Crystal, System, Method, Remark, Result
Ga vacancy plus added H near the amorphous HfO2/amorphous InGaZnO4 interface, "1.0 Å deep in a-InGaZnO4, measured from interface 1", DFT (r2SCAN), one site in one model; includes a wider rearrangement of the stack; an unsure charge correction; not checked against measurements, binding energy (positive if bound) relative to a free H atom (charge +3 before and after) 4.87 eV; binding energy (positive if bound) relative to a free H atom (charge +2 before and after) 4.53 eV
"Ga-site vacancy with H added, near the interface of pseudomorphic Al0.25Ga0.75N on GaN(0001)", "4.2 Å into the Al0.25Ga0.75N from interface 1, the Ga face, (0001), of GaN against Al0.25Ga0.75N", DFT (r2SCAN), one site in one model; the defect moves or rebonds away from this site; not checked against measurements, binding energy (positive if bound) relative to a free H atom (charge +4 before and after) 4.55 eV; binding energy (positive if bound) relative to a free H atom (charge +3 before and after) 4.15 eV; binding energy (positive if bound) relative to a free H atom (charge +2 before and after) 3.89 eV
O on N's site with added H near the interface of Al2O3 on GaN(0001), "depth 4.1 Å in the GaN, Ga-polar (0001) face against Al2O3, interface 1", hybrid DFT (HSE06), one site in one model; not checked against measurements, binding energy (positive if bound) relative to a free H atom (charge +1 before and after) -0.47 eV
O vacancy with added H near the interface of amorphous Al2O3 on β-Ga2O3(-201), "3.1 Å deep in a-Al2O3, measured from interface 1", HISS, one site in one model; a lower structure may be missing; the passivant doesn't stay bonded at the defect; not checked against measurements, binding energy (positive if bound) relative to a free H atom (charge +2 before and after) 0.27 eV
Si vacancy containing added H near the interface of Si3N4 with the (001) face of Si, "depth in Si = 3.8 Å, relative to interface 1", HISS, one site in one model; the defect moves or rebonds away from this site; includes a wider rearrangement of the stack; its rebonding leaves an atom further out short of a bond; a broken-symmetry spin state; not checked against measurements, binding energy (positive if bound) relative to a free H atom (charge -1 before and after) 2.36 eV
Si vacancy containing added H near the interface of HfO2 with the (001) face of Si, "depth 3.1 Å in the Si, upper (001) face against HfO2, interface 1", hybrid DFT (HSE06), one site in one model; includes a wider rearrangement of the stack; its rebonding leaves an atom further out short of a bond; the passivant doesn't stay bonded at the defect; its depth differs with its charge; not checked against measurements, binding energy (positive if bound) relative to a free H atom (Fermi level at the VBM of Si) 3.35 eV; binding energy (positive if bound) relative to a free H atom (Fermi level at mid-gap of Si) 2.79 eV
B on Si's site with added H near the interface of nitrided SiO2 on 4H-SiC(11-20), d = 1.9 Å into 4H-SiC from interface 1, HISS, one site in one model; not checked against measurements, binding energy (positive if bound) relative to a free H atom (charge +1 before and after) 3.73 eV; binding energy (positive if bound) relative to a free H atom (charge 0 before and after) 4.10 eV; binding energy (positive if bound) relative to a free H atom (charge -1 before and after) 1.08 eV; binding energy (positive if bound) relative to a free H atom (Fermi level at the VBM of 4H-SiC) 3.73 eV; binding energy (positive if bound) relative to a free H atom (Fermi level at mid-gap of 4H-SiC) 3.34 eV; binding energy (positive if bound) relative to a free H atom (Fermi level at the CBM of 4H-SiC) 1.51 eV
ordinary Si-Si bond with an additional hydrogen atom close to the interface between SiO2 and Si0.5Ge0.5(001) coherently strained to Si, 1.6 angstroms inside the Si0.5Ge0.5 from interface 1, DFT (r2SCAN), one site in one model; not checked against measurements, binding energy (positive if bound) relative to a free H atom (charge +1 before and after) 2.82 eV; binding energy (positive if bound) relative to a free H atom (Fermi level at the VBM of Si0.5Ge0.5) 1.26 eV
"missing O atom with H added, near the boundary of amorphous La2O3 on amorphous SiO2", "3.1 Å deep in a-La2O3, measured from interface 1", DFT (r2SCAN), one site in one model; a lower electronic state wasn't relaxed; not checked against measurements, binding energy (positive if bound) relative to a free H atom (charge -1 before and after) 3.48 eV; binding energy (positive if bound) relative to a free H atom (Fermi level at the CBM of amorphous La2O3) 3.48 eV
oxygen-vacancy–hydrogen complex near the interface of o-Hf0.5Zr0.5O2(100) grown on a-SiO2, "d = 5.9 Å from interface 1, in the o-Hf0.5Zr0.5O2 region", HISS, one site in one model; the passivant doesn't stay bonded at the defect; its depth differs with its charge; not checked against measurements, binding energy (positive if bound) relative to a free H atom (charge +2 before and after) 1.23 eV
an O vacancy with added H near the interface of HfO2 on Ge(001), "0.4 Å into the amorphous HfO2 from interface 1, the upper (001) face of Ge against HfO2", DFT (r2SCAN), one site in one model; the passivant doesn't stay bonded at the defect; includes a wider rearrangement of the stack; not checked against measurements, binding energy (positive if bound) relative to a free H atom (Fermi level at mid-gap of Ge) 3.23 eV; binding energy (positive if bound) relative to a free H atom (Fermi level at the CBM of Ge) 3.09 eV
"near-interface Ga dangling bond (three N neighbours) with an extra H, HfO2 on GaN(0001)", "depth 0.7 Å in the GaN, Ga-polar (0001) face against HfO2, interface 1", HISS, one site in one model; a lower structure may be missing; a form with H as a separate proton is probably lower; not checked against measurements, binding energy (positive if bound) relative to a free H atom (charge 0 before and after) 3.59 eV; binding energy (positive if bound) relative to a free H atom (Fermi level at the VBM of GaN) 0.24 eV